First-principles data

r2SCAN gives an O atom (bonded to 3 Ga; 3.74 Å from the defect) at interstitial H (charge -1; as a hydroxyl; nearest metals Ga at 2.3 Å, Zn at 2.8 Å, Ga at 3.0 Å, Ga at 3.1 Å and Ga at 3.1 Å) in gallium zinc oxide (amorphous, 5 Ga per 1 Zn) (remark: such values missed their lab check; a learned potential made the glass; metals trap two of the electrons, and in HSE06 such forms are almost never as stable as charge +1) a ¹⁷O quadrupolar coupling constant C_Q of 6.88 MHz and a η (EFG) of 0.26. HSE06 on r²SCAN geometries predicts that an O atom (bonded to 2 Ga and 2 Zn; 3.36 Å from the defect) at an O vacancy holding two H (charge 0; as two H on metals; the missing O was bonded to 1 Ga and 3 Zn; nearest metals Zn at 1.6 Å, Ga at 1.9 Å, Zn at 1.9 Å, Zn at 3.0 Å and Zn at 3.2 Å) in gallium zinc oxide (amorphous, 1 Ga per 2 Zn) (remark: such values missed their lab check; a learned potential made the glass) has a ¹⁷O quadrupolar coupling constant C_Q of 3.69 MHz.